[RPBE//rev-vdW-DF2] Langmuir–Hinshelwood reaction between Mo(OH)Cl₄* and H* giving MoCl₄* and H₂O* on Mo/N-terminated beta-Mo₂N(001) (remark: this method puts whole depositions too far uphill): reaction energy (each species adsorbed separately) = 0.36 eV
[r²SCAN-D4/SMD//B3LYP-D4] the aqueous cleavage of the Sn-O bond of Sn(OH)3-OSn(OH)3 (a cluster model of SnO2) by oxalic acid, 3 further explicit waters, etchant at 1 mol/L, a path on which the metal first binds the new group (remark: this method missed its lab check; no saddle was found, so a constrained structure stands in for it; includes the metal's uptake of water; the metal may hold too few waters; forms with a further bridge, which can be much lower, were left out): Gibbs energy of the third transition state relative to the separated reactants (Sn-O breaks, 25 °C) = -108.3 kJ/mol